[r²SCAN with spin–orbit coupling] TlAgICl (space group P3m1): valence-band spin splitting Δv = 0.00 meV, CB spin splitting = 0.00 meV, spin-splitting coefficient αCB = 0.06 eV Å
[r²SCAN with spin–orbit coupling] Bi3InO6 (space group R-3): valence-band spin splitting Δv = 0.00 meV, VB spin-splitting coefficient α = 0.00 eV Å, CB spin splitting = 0.00 meV, spin-splitting coefficient αCB = 0.00 eV Å
[r²SCAN with spin–orbit coupling] CaAgAlF6 (space group P-31c): valence-band spin splitting Δv = 0.00 meV, VB spin-splitting coefficient α = 0.00 eV Å, CB spin splitting = 0.00 meV, spin-splitting coefficient αCB = 0.00 eV Å
[r²SCAN with spin–orbit coupling] ZnAl2SiO6 (space group C2/c): valence-band spin splitting Δv = 0.00 meV, VB spin-splitting coefficient α = 0.00 eV Å, CB spin splitting = 0.00 meV, spin-splitting coefficient αCB = 0.00 eV Å